Calculated properties

When diffusion of interstitial Ar in rutile SnO2 (neutral) is calculated with RPA+ on r²SCAN's orbitals (remark: this method missed its lab check), the Em along [0 0 1] is 0.21 eV. We ran r²SCAN+U on the (110) cubic Rb2KFeF6 surface (top layer 2 F, then Rb2KFeF2) and found that its surface energy γ is 0.4 J m⁻². When substitutional Ni on the Zn site (NiZn) in AgZn3GaS5 (P1, triclinic) (1a site at (0.01, 0.79, 0.41)) is calculated with HSE (remark: further charges may be stable), the acceptor ionization energy (0/-) is 1.93 eV and the (0/-) level's depth below the conduction band minimum is 0.92 eV. When the (111) CaIr2B2 surface (Fddd, orthorhombic) (top layer Ca, then B) is calculated with r²SCAN, the outward displacement of the outermost Ca atoms relative to the slab centre is -0.04 angstrom. When Cs vacancy in CsErZnSe3 (Cmcm) (in the growth that favours it most) is calculated with r²SCAN+rVV10 with HSE06 band edges (remark: further charges may be stable), the formation energy with the Fermi level at midgap is 0.05 eV. When an O vacancy (VO) in Hf3O3N2 (Cm, monoclinic) (2a site at (0.81, 0, 0.32)) is calculated with DD-RSH-CAM (remark: further charges may be stable), the (2+/+) level relative to the valence band maximum is 2.72 eV, the (2+/+) level's depth below the conduction band minimum is 2.51 eV, the (+/0) level relative to the valence band maximum is 3.45 eV and the donor ionization energy (+/0) is 1.78 eV. We ran r²SCAN on the (11-20) Sr3LaRhO6 surface (R-3c, rhombohedral) (top layer 2 Sr, then 2 O, from the bulk band edges) and found that its E_vac − E_VBM is 2.8 eV. We ran HSE on the (011) Ba(N3)Cl surface (P2_1/m, monoclinic) (top layer 3 N, then Cl, from the bulk band edges) and found that its E_vac − E_VBM is 7.3 eV.